{"formula": "ordered Ga0.75Al0.25P", "sg": "P-43m", "case": "Er_{Ga} center, an ordered alloy, in the growth that favours it most, with chemical potentials relative to the elements of -2.61 eV for Er and 0 eV for Ga", "xc": "r2SCAN with HSE06 band edges", "remark": "the defect may not keep this charge in a larger cell; the guest's 4f shell is frozen; not checked against measurements", "formation energy with Fermi level at valence band top (charge +1) [eV]": 2.89, "formation energy with Fermi level at valence band top (charge -1) [eV]": 4.89, "formation energy with Fermi level at valence band top (charge -2) [eV]": 7.67}
{"formula": "rhombohedral LaAlO3", "case": "As_{i} center, in the growth that favours it most, with chemical potentials relative to the elements of 0 eV for As", "xc": "r2SCAN with HSE06 band edges", "remark": "a lower state may be missing; the guest may have taken a host atom's site; an unsure finite-size correction; not checked against measurements", "formation energy with Fermi level at valence band top (charge +5) [eV]": -2.09}
{"formula": "LiNbO3-type LiTaO3", "case": "Ag_{i} center, with the pure elements as reservoirs", "xc": "HSE06", "remark": "a lower state may be missing; an unsure finite-size correction; not checked against measurements", "formation energy with Fermi level at valence band top (charge +5) [eV]": -5.28}
{"formula": "ordered In0.25Al0.75As", "sg": "P-43m", "case": "Bi_{As} center, an ordered alloy, in the growth that favours it most, with chemical potentials relative to the elements of 0 eV for Bi and -0.6 eV for As", "xc": "r2SCAN with HSE06 band edges", "remark": "not converged with the cell's size; not checked against measurements", "formation energy with Fermi level at valence band top (charge +1) [eV]": 0.87}
{"formula": "ordered In0.75Al0.25As", "sg": "P-43m", "case": "Li_{i} center, an ordered alloy, in the growth that favours it most, with chemical potentials relative to the elements of -0.92 eV for Li", "xc": "r2SCAN+rVV10 with HSE06 band edges + a hydrogenic model with r2SCAN's band mass", "remark": "a lower state may be missing; not checked against measurements", "formation energy with Fermi level at valence band top (charge 0) [eV]": 0.43}
{"formula": "MgAl2O4 spinel", "case": "Rh_{Mg} center, in the growth that favours it most, with chemical potentials relative to the elements of 0 eV for Rh and -4.68 eV for Mg", "xc": "r2SCAN with HSE06 band edges", "remark": "an unsure finite-size correction; not checked against measurements", "formation energy with Fermi level at valence band top (charge +3) [eV]": -2.68, "formation energy with Fermi level at valence band top (charge -3) [eV]": 21.16}
{"formula": "monoclinic ZrO2", "sg": "P21/c", "case": "Ba on Zr's site, with the pure elements as reservoirs", "xc": "HSE06", "remark": "a hybrid suits this metal reservoir poorly; not checked against measurements", "formation energy with Fermi level at valence band top (charge +2) [eV]": 6.75}
{"formula": "ordered Hf0.5Zr0.5O2", "sg": "P21", "case": "Au_{i} center, an ordered alloy, in the growth that favours it most, with chemical potentials relative to the elements of 0 eV for Au", "xc": "r2SCAN with HSE06 band edges", "remark": "a lower state may be missing; an unsure finite-size correction; not checked against measurements", "formation energy with Fermi level at valence band top (charge +4) [eV]": 0.36}
{"formula": "1T-HfS2", "case": "Gd_{Hf} center, in the growth that favours it most, with chemical potentials relative to the elements of -5.91 eV for Gd and -5.1 eV for Hf", "xc": "r2SCAN+rVV10 with HSE06 band edges + a hydrogenic model with r2SCAN's band mass", "remark": "the guest's 4f shell is frozen; not checked against measurements", "formation energy with Fermi level at valence band top (charge 0) [eV]": 1.82}
{"formula": "3R-MoS2", "case": "Ca_{Mo} center, in the growth that favours it most, with chemical potentials relative to the elements of -4.95 eV for Ca and -2.97 eV for Mo", "xc": "r2SCAN+rVV10 with HSE06 band edges", "remark": "an unsure finite-size correction; not checked against measurements", "formation energy with Fermi level at valence band top (charge -3) [eV]": 7.43, "formation energy with Fermi level at valence band top (charge -4) [eV]": 9.24}